DFT results

## Si(100)-(2×1) with H-Si-Si-H surface dimers (one H per dimer atom), reaction Si2H6 → SiH2(SiH3)* + H* (opening one of the surface's Si-Si bonds), A = 1.18 nm² per cell
optB88-vdW//r2SCAN+rVV10 results
remark: r2SCAN+rVV10 missed its lab check on barriers
activation barrier (from the adsorbed state): 2.19 eV
transition-state energy (relative to the separated reactants): 1.73 eV

## hydroxylated (101) surface of α-cristobalite SiO<sub>2</sub>, 4.9 OH nm⁻², all single silanols, reaction O-MoCl3(OH)* + H2O → O-MoCl2(OH)2* + HCl (co-reactant's ligand exchange; following O-H* + MoCl5 → O-MoCl4* + HCl and then O-MoCl4* + H2O → O-MoCl3(OH)* + HCl; the grafted Mo is bonded to one O of the surface), A = 1.63 nm² per surface cell
rev-vdW-DF2//r2SCAN+rVV10 results
remark: r2SCAN+rVV10 missed its lab check on barriers
activation barrier (from the adsorbed state): 0.82 eV
transition-state energy (relative to the separated reactants): -0.16 eV
reverse barrier (from the adsorbed products): 0.17 eV
overall barrier (largest rise from any state to a later one, desorption included): 1.17 eV